Calculations on Z-phase TaCrN with DFT (r2SCAN) yield a net magnetic moment of 0.00 μB/atom.
With r²SCAN+rVV10, we obtain for WHgI6 (P-3, #147) a net magnetic moment of 0.00 μB/atom.
With DFT (r2SCAN), we obtain for TiCrN2 (R-3m, #166) a net magnetic moment of 0.51 μB/atom.
With r²SCAN+rVV10, we obtain for Pb2ZrO5 (I4/mmm) a net magnetic moment of 0.00 μB/atom.